When the gallium aluminum phosphide GaAl₂P₃ (Cc, monoclinic) (+1.2% biaxial strain parallel to (010)) is calculated with HSE06@PBE, the computed smallest direct gap is 2.726 eV.
When a two-dimensional (2D) nanosheet of hafnium zirconium sulfide HfZrS₄ is calculated with PBE, the computed smallest direct gap is 1.232 eV.